Calculated properties

[r²SCAN+rVV10] Ag2InGaTe2Se2 (C2): density = 5.86 g/cm3, energy above the lowest-energy combination of other phases = 24 meV per atom, cohesion energy = 3.20 eV atom⁻¹
[band alignment (HSE06, as a correction to r²SCAN+rVV10)] Li2SiTeS2 (100) surface (Cmc2_1), against: water (remark: about 0.6 eV more on a face of like energy): OER driving force of photogenerated holes at pH 7 from HSE06 = 0.73 eV
[r²SCAN] Co2IrPd6Pt (P4/mmm): net magnetization = 0.77 μ_B/atom
[r²SCAN] Mg2WPt9 (111) surface (P4/mmm): specific surface energy = 2.14 J/m2
[r²SCAN] TaVC (P3m1): bulk elastic modulus = 250 GPa
[r²SCAN+rVV10] TlGeTeO6 (P312): net magnetization = 0.00 μ_B/atom
[r²SCAN] BaSrBiInO6 (010) surface (Pc): specific surface energy = 1.18 J/m2
[r²SCAN] Ba12Ru3O17 (Immm): formation energy from the elements = -2.46 eV atom⁻¹
[r²SCAN+rVV10] CsAgTe (P-1), (10-1) surface: specific surface energy = 0.26 J/m2
[r²SCAN] Mn3Al4Si3 (P4/nmm): surface energy weighted by Wulff facet area fractions = 1.61 J/m2, area fraction of the dominant facet family in the Wulff shape = 43 %, flatness of the Wulff construction = 1.88, elongation ratio of the Wulff shape = 1, sphericity (Wulff construction) = 0.84, formation energy ΔEf for a 5 nm crystallite = -0.060 eV atom⁻¹
[r²SCAN] KRh2P2 (112) surface (I4/mmm): workfunction = 3.97 eV
[r²SCAN] CoMnSnF6 (11-23) surface (R3): specific surface energy = 0.39 J/m2
[r²SCAN] Na3AuO2 (Ibam): modulus of elasticity in shear = 32 GPa, elastic modulus (E) = 82 GPa
[a learned potential, on slabs that it relaxed and DFT didn't] V11O17 (R-3m): Wulff-averaged surface energy from slabs optimized by a machine learning interatomic potential without DFT relaxation = 0.91 J/m2, percentage area of the dominant form in the equilibrium habit, from slabs optimised with a machine-learned interatomic potential and not DFT = 47 %, flatness of the equilibrium crystal shape from slabs relaxed with a machine-learning potential rather than DFT = 1.69, Wulff shape elongation (MLIP-relaxed slabs, no DFT relaxation) = 1, ECS sphericity from MLFF-relaxed slabs without DFT relaxation = 0.84
[r²SCAN] Hf2ZrTiWC5 (P63mc): theoretical bandgap energy = 0.00 eV
[r²SCAN] CrCo31Si15B (Pm): cell volume per atom = 10.4 Å^3/atom